Computed values

Crystal; Symmetry; Method; Remark; Computed surface Eg with a semi-local functional [eV]
chalcopyrite MgSnP2; -; a search for surface states (r2SCAN); may differ on a face or cut of like energy; 1.32
Zr3SiO8; I-42m, #121; a search for surface states (r2SCAN); may differ on a face or cut of like energy; 4.23
BaIn2P2; P21/m, #11; a search for surface states (r2SCAN+rVV10); -; 0.69
double perovskite Ba2YSbO6; -; a search for surface states (r2SCAN); -; 2.56
Pb2GeTeSe2; P3m1, #156; a search for surface states (r2SCAN+rVV10); may differ on a face or cut of like energy; 0.69
AgCuGa2Te2Se2; C2, #5; a search for surface states (r2SCAN+rVV10); may differ on a face or cut of like energy; 0.60
RuSbS; P21/c, #14; a search for surface states (r2SCAN); may differ on a face or cut of like energy; 0.34
B3 AlAs; -; a search for surface states (r2SCAN); -; 1.32
Zn2GaAsN4; I-4, #82; a search for surface states (r2SCAN); -; 0.66
CaB2C6; Fmm2, #42; a search for surface states (r2SCAN); may differ on a face or cut of like energy; 0.00
baddeleyite-type TaON; -; a search for surface states (r2SCAN); may differ on a face or cut of like energy; 2.13
ordered Cd0.5Zn0.5Te; I-42d, #122; a search for surface states (r2SCAN); may differ on a face or cut of like energy; 1.39
SbSiTe3; R-3, #148; a search for surface states (r2SCAN+rVV10); -; 0.72
TlAsO3; R-3, #148; a search for surface states (r2SCAN); -; 3.21
MgMoN2; P63/mmc, #194; a search for surface states (r2SCAN); may differ on a face or cut of like energy; 0.00
IrP3O9; P-1, #2; a search for surface states (r2SCAN); may differ on a face or cut of like energy; 1.21
Ag2MgSiS4; I-42m, #121; a search for surface states (r2SCAN+rVV10); -; 1.97
Cu2InBSe4; I-4; a search for surface states (r2SCAN); -; 0.97
thortveitite-type In2Si2O7; -; a search for surface states (r2SCAN); -; 3.00
In2GeTe4; I-4; a search for surface states (r2SCAN+rVV10); the crystal distorts in a learned potential; 0.00
YSc3O6; Ia-3, #206; a search for surface states (r2SCAN); -; 3.82
ordered Ga0.875Al0.125As; F-43m, #216; a search for surface states (r2SCAN+rVV10); -; 1.14